Task: estimate the HISS result for an arsenic atom occupying an oxygen lattice site (As_{O}) in monoclinic zirconium(IV) oxide (on the O site with 3 Zr neighbours at a mean 2.09 Å, net spin 0 μB at charge +7 and 1 μB at charge +6) (remark: it has rearranged away from the named sites; one charge is never the lowest (negative U); an unsure charge correction; such values missed their lab check).
Answer: vertical emission energy if radiative (electron capture at charge +7) 0.89 eV and vertical photoionization energy (electron release from charge +6) 5.59 eV

Task: estimate the HSE06 result for Ge on Hf's site in HfZrO4 in Pc (net spin 0 μB at charge 0 and 1 μB at charge -1) (remark: one charge is never the lowest (negative U); the host also self-traps holes; such energies were too low in their lab check).
Answer: vertical emission energy if radiative (hole capture at charge -1) 2.34 eV

Task: estimate the HSE06 result for a carbon–lithium defect pair (C_{O}–Li_{i}) in alpha-quartz silicon(IV) oxide (net spin 1 μB at charge +2 and 2 μB at charge +1, in a metastable form at charge +2) (remark: one charge is never the lowest (negative U); it has rearranged away from the named sites; the pair isn't bound at some charges; such energies were too low in their lab check).
Answer: vertical emission energy if radiative (electron capture at charge +2) 5.93 eV and vertical photoionization energy (hole release from charge +2) 1.89 eV

Task: estimate the HSE06 result for S on O's site next to a vacancy of Ga in β-Ga2O3 in C2/m (on the Ga site with 4 O neighbours at a mean 1.84 Å and the O site with 4 Ga neighbours at a mean 2.01 Å, net spin 1 μB at charge +2 and 0 μB at charge +1, in a metastable form at charge +2 and +1) (remark: it has rearranged away from the named sites; one charge is never the lowest (negative U); the same atoms are lower as another defect; such energies were too low in their lab check).
Answer: vertical emission energy if radiative (electron capture at charge +2) 1.21 eV and vertical photoionization energy (electron release from charge +1) 3.74 eV